DFT results

According to LAK on r2SCAN geometries, an O atom (bonded to 1 Ga and 3 Zn at 1.87 to 2.03 Å) in amorphous InGaZnO4 (quenched sample no. 8, free of defects) (remark: such values missed their lab check; a learned potential made the glass) has a nuclear quadrupole coupling constant C_Q of ¹⁷O of -2.47 MHz.